Simulation summary

At the RPBE//rev-vdW-DF2 level, the reaction RhCl* → Rh* + Cl* on Si-terminated MnP-type RhSi(011) (axes b < a < c) precovered with 7.6 Cl per nm² (supercell area of 1.58 nm²) (remark: the surface itself rearranges; the layer rearranges into a higher form than its reference, and a lower one may exist; the barrier may be too high, as the path starts above the reactants' lowest state; no saddle, and the path may rise further) shows a barrier along the proposed path, relative to the adsorbed reactant of 2.73 eV.
According to RPBE//rev-vdW-DF2, the reaction Al(CH3O)* → Al* + CH3O* on Al-terminated D023-ZrAl3(110) (remark: the barrier may be far too high, as the top wasn't joined to the reactant; no saddle, as the path falls straight to the products) has a barrier along the proposed path, relative to the adsorbed reactant of 0.37 eV.
According to rev-vdW-DF2, dissociation of adsorbed H2 into 2 adsorbed H on Ru(10-15) precovered with 2.4 ethylbenzene per nm² (1.69 nm² cell, PhEt: ethylbenzene) (remark: this method missed its lab check on clean surfaces' barriers; an adsorbed state may be short-lived; it may split as it lands; getting through the layer probably has a higher barrier; no saddle, as the path falls straight to the products) has a barrier along the proposed path, relative to the adsorbed reactant of 0.16 eV.
According to r²SCAN+rVV10//rev-vdW-DF2, the reaction SiClI* → SiCl* + I* on Si/Ti-terminated C54-TiSi2(131) (axes a < b < c) (remark: the same calculation in rev-vdW-DF2 missed its lab check; no saddle was found on the path; further bonds break past the saddle) has a barrier along the proposed path, relative to the adsorbed reactant of 0.00 eV.
At the optB88-vdW//rev-vdW-DF2 level, the reaction TiCpNCl3* → TiCpCl3* + N* on N/Ti-terminated TiN(100) (remark: the same calculation in rev-vdW-DF2 missed its lab check; no saddle was found on the path) shows a barrier along the proposed path, relative to the adsorbed reactant of 2.76 eV.
At the optB88-vdW//rev-vdW-DF2 level, the reaction RhCl(PF3)2* → Rh(PF3)2* + Cl* on Rh(211) precovered with 4.5 Si per nm² (1.78 nm² cell) (remark: the same calculation in rev-vdW-DF2 missed its lab check on clean surfaces' barriers; a bond is so stretched that an adsorbate may be little more than its pieces; it may split as it lands; the barrier may be far too high, as the path may not begin at the reactant's lowest pose; the barrier may be far too high, as the top wasn't joined to the reactant; no saddle, as the path falls straight to the products) shows a barrier along the proposed path, relative to the adsorbed reactant of 0.28 eV.
According to optB88-vdW//rev-vdW-DF2, loss of one H from SiHOC(CH3)(CHC(CH3)(O))* to form SiOC(CH3)(CHC(CH3)(O))* and H* on iridium (100) (remark: the same calculation in rev-vdW-DF2 missed its lab check; the barrier may be far too high, as the top wasn't joined to the reactant; no saddle, as the path falls straight to the products) has a barrier along the proposed path, relative to the adsorbed reactant of 0.63 eV.
According to RPBE//rev-vdW-DF2, the reaction Al(CH3CH(CH2)CH3)3* → Al(CH3CH(CH2)CH3)2* + CH3CH(CH2)CH3* on Al/Sc-terminated Al3Sc(111) precovered with 15.3 Al per nm² (2.03 nm² cell) (remark: the surface itself rearranges; an adsorbed state may be short-lived; the layer rearranges into a higher form than its reference, and a lower one may exist; no saddle, as the path falls straight to the products; the reactant is unbound in this method, so this means little) has a barrier along the proposed path, relative to the adsorbed reactant of 0.02 eV.
According to rev-vdW-DF2, the reaction Ti(CH3NCH2)(N(CH3)2)3* → Ti(N(CH3)2)3* + CH3NCH2* on Si/Ti-terminated Ti5Si3(0001) (remark: this method missed its lab check; the program warned about an electronic state; no saddle, as the path falls straight to the products) has a barrier along the proposed path, relative to the adsorbed reactant of 0.04 eV.
According to rev-vdW-DF2, the reaction AlH(EtCp)* → Al(EtCp)* + H* on Al/Ru-terminated RuAl(110) (remark: this method missed its lab check; an adsorbate's ring lies on the surface, and has nearly left its metal; no saddle, as the path falls straight to the products) has a barrier along the proposed path, relative to the adsorbed reactant of 0.02 eV.
According to r²SCAN+rVV10//rev-vdW-DF2, the reaction Ni(CH3CH(CH2)CH3)(tmeda)Cl* → Ni(tmeda)Cl* + CH3CH(CH2)CH3* on Al-terminated NiAl(100) (tmeda: tetramethylethylenediamine) (remark: the same calculation in rev-vdW-DF2 missed its lab check; no saddle, as the path falls straight to the products; further bonds break past the saddle; the top lies below the separated reactants or products) has a barrier along the proposed path, relative to the adsorbed reactant of -0.39 eV.
At the r²SCAN+rVV10//rev-vdW-DF2 level, the formation of AlI2* and I* from AlI3* on the Al/Rh-terminated RhAl(110) slab with PF3 preadsorbed at a surface density of 3.0 nm⁻² (supercell area of 1.01 nm²) (remark: the same calculation in rev-vdW-DF2 missed its lab check on clean surfaces' barriers; a bond is so stretched that an adsorbate may be little more than its pieces; an adsorbed state may be short-lived; it may split as it lands; the layer rearranges into a higher form than its reference, and a lower one may exist; no saddle, as the path falls straight to the products) shows a barrier along the proposed path, relative to the adsorbed reactant of 0.19 eV.
At the rev-vdW-DF2 level, Al(iPr-amd)(C2H5)2* → Al(C2H5)2* + iPr-amd* on Ni2Al3(10-11) (Al-terminated) (iPr-amd: N,N'-diisopropylacetamidinate) (remark: this method missed its lab check; no saddle was found on the path) shows a barrier along the proposed path, relative to the adsorbed reactant of 0.68 eV and a maximum energy along the proposed reaction path, relative to the gas-phase reactant of -1.08 eV.
At the RPBE//rev-vdW-DF2 level, the reaction SiH4* → SiH3* + H* on Si-terminated NbSi2(10-12) precovered with 9.1 Cl per nm² (1.53 nm² cell) (remark: the surface itself rearranges; an adsorbed state may be short-lived; the layer has a lower arrangement that the search missed; the layer rearranges into a higher form than its reference, and a lower one may exist; the search may have missed a lower arrangement of the layer; may include a further rebuilding of the surface; the barrier may be far too high, as the top wasn't joined to the reactant; no saddle, as the path falls straight to the products; the reactant is unbound in this method, so this means little) shows a barrier along the proposed path, relative to the adsorbed reactant of 0.75 eV.
At the RPBE//rev-vdW-DF2 level, the reaction SiHCl3* → SiHCl2* + Cl* on Si-terminated tetragonal MoSi2(112) precovered with 19.4 Mo per nm² (1.24 nm² cell) (remark: an adsorbed state may be short-lived; it may split as it lands; no saddle was found on the path; further bonds break past the saddle) shows a barrier along the proposed path, relative to the adsorbed reactant of 0.50 eV.
According to RPBE//rev-vdW-DF2, the reaction Al(iPr-amd)I2* → Al(iPr-amd)I* + I* on Al/Cu-terminated η2-CuAl(001) (axes b < c < a) (iPr-amd: N,N'-diisopropylacetamidinate) (remark: no saddle, as the path falls straight to the products) has a barrier along the proposed path, relative to the adsorbed reactant of 0.07 eV and a maximum energy along the proposed reaction path, relative to the gas-phase reactant of 0.13 eV.
According to optB88-vdW//rev-vdW-DF2, H2O2* → 2 OH* on O-precovered Mo(110) (10.7 O/nm²) (supercell area of 1.12 nm²) (remark: the same calculation in rev-vdW-DF2 missed its lab check on clean surfaces' barriers; an adsorbed state may be short-lived; the layer has a lower arrangement that the search missed; no saddle, as the path falls straight to the products; the top lies below the separated reactants or products) has a barrier along the proposed path, relative to the adsorbed reactant of -0.01 eV.
According to RPBE//rev-vdW-DF2, the reaction PtCl2(CO)2* → PtCl(CO)2* + Cl* on Si-terminated PtSi(011) (axes b < a < c) precovered with 5.7 I per nm² (1.58 nm² cell) (remark: the surface itself rearranges; it may split as it lands; the barrier may be far too high, as the top wasn't joined to the reactant; no saddle, as the path falls straight to the products; the reactant is unbound in this method, so this means little) has a barrier along the proposed path, relative to the adsorbed reactant of 1.94 eV.
According to optB88-vdW//rev-vdW-DF2, the reaction Al(CH3)3* → Al(CH3)2* + CH3* on the Al/Co termination of CoAl(110) precovered by CO at 6.6 per nm² (supercell area of 0.91 nm²) (remark: the same calculation in rev-vdW-DF2 missed its lab check on clean surfaces' barriers; an adsorbed state may be short-lived; the layer rearranges into a higher form than its reference, and a lower one may exist; no saddle, as the path falls straight to the products; DFT didn't follow the whole path) has a barrier along the proposed path, relative to the adsorbed reactant of 0.07 eV.
At the optB88-vdW//rev-vdW-DF2 level, the reaction TaCl5* → TaCl4* + Cl* on Al-terminated Al3Ta(110) precovered with 17.2 Al per nm² (1.4 nm² cell) (remark: the same calculation in rev-vdW-DF2 missed its lab check on clean surfaces' barriers; an adsorbed state may be short-lived; no saddle was found on the path) shows a barrier along the proposed path, relative to the adsorbed reactant of 0.13 eV.
According to rev-vdW-DF2, the SiBrI2* → SiBrI* + I* elementary reaction on Si-terminated ZrSi2 ((021) facet, axes c < a < b) (remark: this method missed its lab check; no saddle, as the path falls straight to the products; the top lies below the separated reactants or products) has a barrier along the proposed path, relative to the adsorbed reactant of -0.04 eV.
According to r²SCAN+rVV10//rev-vdW-DF2, CoH(PF3)4(ads) → Co(PF3)4(ads) + H(ads) on CoSi2(111) (Si termination, Si precoverage 16.1 nm⁻²) (supercell area of 1.49 nm²) (remark: the same calculation in rev-vdW-DF2 missed its lab check on clean surfaces' barriers; no saddle, and the path may rise further) has a barrier along the proposed path, relative to the adsorbed reactant of 0.29 eV and a maximum energy along the proposed reaction path, relative to the gas-phase reactant of -0.27 eV.